crystal  system  functional  remark  log10 of the uptake rate on oxidised W over that on SiOCH (150 °C)  log10 of the uptake rate on oxidised W over that on SiOCH (250 °C)
amorphous WO3 with 4.1 OH per nm² (a model of tungsten's native oxide) versus methylated amorphous SiO2 (a model of SiOCH), with 2.8 Si-CH3 and 1.4 OH per nm²  initial uptake of bis(ethylcyclopentadienyl)ruthenium after the inhibitor (dimethylamino)trimethylsilane (100 Pa; a full layer wherever it stays), precursor gas at 10 Pa  transition-state theory on rev-vdW-DF2//r2SCAN+rVV10 (no better than guessing on published processes)  this method missed its lab check on sticking probabilities; first steps on ideal surfaces, not a film's selectivity; one patch of a glass that a learned potential made; the slab may have a lower form; this approach missed its lab check on selectivity; uptake on oxidised W is rough  -13.2  -11.7